Calculated properties

With PBEsol ΔSCF on r2SCAN+rVV10 geometries, we obtain for a C atom (in a molecule with no bond to the surface; bonded to O and 3 C; C-O 1.42 Å, C-C 1.53 Å) of intact adsorbed Hf(OtBu)4 on β-Si₃N₄(0001) termination carrying 6.0 NH₂ + 6.0 NH per nm² (surface concentration Γ = 0.67 nm⁻²) (remark: not checked against measurements) a core-level C 1s binding-energy shift (relative to C bonded to O and 3 C in gaseous Hf(OtBu)4) of -0.12 eV.
Calculations on a C atom (in C2H6AlO; bonded to 3 H and Al) of the adsorbed product of the step O-AlMe2* + N2O → O-AlMe(OMe)* + N2 (earlier: AlMe3 monomer binds at O-H and loses Me as CH4) on α-cristobalite SiO₂(101) surface with 4.9 single silanol groups per nm² (surface concentration Γ = 0.61 nm⁻²) with HSE06 ΔSCF on r2SCAN+rVV10 geometries (remark: not checked against measurements; the product may have lower forms) yield a C 1s core-level shift with respect to C bound to 3 H and Al in gaseous TMA of -0.34 eV.
With r2SCAN ΔSCF on r2SCAN+rVV10 geometries, we obtain for a C atom (bonded to N and 3 C; one of 2 alike) of intact adsorbed W(NtBu)2(NMe2)2 on uncovered (110) face of molybdenum (surface concentration Γ = 0.65 nm⁻²) (remark: not checked against measurements; partly dissociated, with a bond stretched by over 18%; at best metastable, as a reacted form is lower) a core-level C 1s binding-energy shift (relative to C bonded to N and 3 C in gaseous W(NtBu)2(NMe2)2, after adding the adsorbate-free surface's work function) of -0.42 eV, an initial-state part of the C 1s shift (relative to C bonded to N and 3 C in gaseous W(NtBu)2(NMe2)2, after adding the adsorbate-free surface's work function) of 1.48 eV and a final-state (screening) part of the C 1s shift (relative to C bonded to N and 3 C in gaseous W(NtBu)2(NMe2)2, after adding the adsorbate-free surface's work function) of -1.90 eV.
Calculations on a C atom (in C12H29N3Ta; bonded to 3 H and C; 4.4 Å above the adsorbate-free surface's top heavy atom; one of 5 alike) of reacted Ta(NtBu)(NEt2)3 (split into C12H29N3Ta (on Si) and C4H10N (on Si)) on unpassivated silicon (100) in the p(2×2) tilted-dimer structure (surface concentration Γ = 0.42 nm⁻²) with HSE06 ΔSCF on r2SCAN+rVV10 geometries (remark: not checked against measurements; other products may be lower) yield a core-level C 1s binding-energy shift (relative to C bonded to 3 H and C in gaseous Ta(NtBu)(NEt2)3, a weighted mean over 9 such atoms) of 0.68 eV.
Calculations on the C–La complex (C_O–La_Zr) in monoclinic zirconia (P2₁/c, #14) (charge -1, on the O site with 4 Zr at 2.15 to 2.27 Å, atom: C with 1 O at 1.54 Å, 3 Zr at 2.10 to 2.37 Å and 1 La at 2.48 Å, part of the defect) with PBEsol ΔSCF on r2SCAN geometries (remark: such values missed their lab check; less sure, as charge may have moved towards the hole) yield a C 1s XPS chemical shift vs. interstitial C (q = +4) of -8.77 eV.
With RPBE ΔSCF on r2SCAN+rVV10 geometries, we obtain for a C atom (in C10H14CuO4; bonded to O and 2 C; one of 4 alike) of the adsorbed product of the step Cu(acac)2 → Cu(acac)* + acac* on uncovered (111) face of copper (surface concentration Γ = 1.14 nm⁻²) (remark: not checked against measurements; the product may have lower forms) a XPS chemical shift of C 1s vs. C bonded to 4 H in CH₄(g) (adsorbate-free surface work function added) of -0.50 eV.
Calculations on a C atom (in CH3; bonded to 3 H, and to 2 Rh of the surface; one of 2 alike) of reacted SiMe3(NHSiMe3) (split into C4H13NSi2 (on Rh) and 2 × CH3 (on Rh)) on uncovered (111) face of rhodium (surface concentration Γ = 1.01 nm⁻²) with r2SCAN ΔSCF on r2SCAN+rVV10 geometries (remark: not checked against measurements; other products may be lower) yield a core-level C 1s binding-energy shift (relative to C bonded to 3 H and Si in gaseous SiMe3(NHSiMe3), after adding the adsorbate-free surface's work function) of -0.48 eV.
Calculations on a C atom (in C6H19N2Si, which has no bond to the surface; bonded to 3 H and N; C-N 1.46 Å) of reacted SiMe2(NMe2)2 (turned into C6H19N2Si (with H from the slab, with no bond to the surface)) on hydroxylated anatase TiO₂(001) at a terminal OH coverage of 4.7 nm⁻² (surface concentration Γ = 0.78 nm⁻²) with PBEsol ΔSCF on r2SCAN+rVV10 geometries (remark: not checked against measurements; the real surface's full reconstruction is left out; other products may be lower) yield a C 1s binding energy shift relative to C bonded to 3 H and one N in gas-phase SiMe2(NMe2)2 of 0.03 eV.
With r2SCAN ΔSCF on r2SCAN+rVV10 geometries, we obtain for a C atom (in C4H13N2OTi; bonded to 3 H and N; C-N 1.47 Å; one of 2 alike) of the adsorbed product of the step O-Ti(NMe2)3* + H2O → O-Ti(NMe2)2(OH)* + HNMe2 (earlier: Ti(NMe2)4 binds at O-H and loses NMe2 as HNMe2) on a-Ta₂O₅ (4.7 OH/nm²) (surface concentration Γ = 0.79 nm⁻²) (remark: not checked against measurements; one small patch, and a learned potential made the glass; the surface is metastable, as it has a lower form; the product may have lower forms) a core-level C 1s binding-energy shift relative to C bonded to 3 H and N in gaseous Ti(NMe2)4, a mean over 8 such atoms of -1.25 eV, an initial-state part of the C 1s shift (relative to C bonded to 3 H and N in gaseous Ti(NMe2)4, a mean over 8 such atoms) of -0.05 eV and a final-state (screening) part of the C 1s shift (relative to C bonded to 3 H and N in gaseous Ti(NMe2)4, a mean over 8 such atoms) of -1.20 eV.
Calculations on a C atom (in C4H10AlO; bonded to H, O and 2 C) of the adsorbed product of the step AlMe2(OiPr) → AlMe(OiPr)* + Me* on TiN(100) (clean surface) (surface concentration Γ = 0.86 nm⁻²) with r2SCAN ΔSCF on r2SCAN+rVV10 geometries (remark: not checked against measurements; the program warned about the relaxation's electronic state; the product may have lower forms; the hole is probably overscreened in this small cell) yield a core-level C 1s binding-energy shift (relative to C bonded to H, O and 2 C in gaseous AlMe2(OiPr), after adding the adsorbate-free surface's work function) of -1.59 eV and a final-state (screening) part of the C 1s shift (relative to C bonded to H, O and 2 C in gaseous AlMe2(OiPr), after adding the adsorbate-free surface's work function) of -1.87 eV.
With PBEsol ΔSCF on r2SCAN+rVV10 geometries, we obtain for a C atom (bonded to O and 2 C, and to C of the surface; one of 2 alike) of intact adsorbed acetylacetone (enol) on clean hexagonal 4H-SiC(112̄0) (surface concentration Γ = 0.93 nm⁻²) (remark: not checked against measurements; at best metastable, as a reacted form is lower) a C 1s BE shift vs. C bound to O and 2 C in Hacac vapor, r(C–O) 1.25 Å, r(C–C) 1.43–1.50 Å of -0.92 eV.
With r2SCAN ΔSCF on r2SCAN+rVV10 geometries, we obtain for a C atom (bonded to H and 2 C; C-C 1.38 to 1.39 Å; one of 2 alike) of intact adsorbed pyridine on bare, unpassivated amorphous Al₂O₃ (surface concentration Γ = 0.90 nm⁻²) (remark: not checked against measurements; one small patch, and a learned potential made the glass; a bond of the surface opens; less sure, as electrons probably drifted into a level that the hole pulls down) a core-level C 1s binding-energy shift (relative to C bonded to H and 2 C in gaseous pyridine, the lower in binding energy of 2 such) of 1.31 eV, an initial-state part of the C 1s shift (relative to C bonded to H and 2 C in gaseous pyridine, the lower in binding energy of 2 such) of 2.17 eV and a final-state (screening) part of the C 1s shift (relative to C bonded to H and 2 C in gaseous pyridine, the lower in binding energy of 2 such) of -0.86 eV.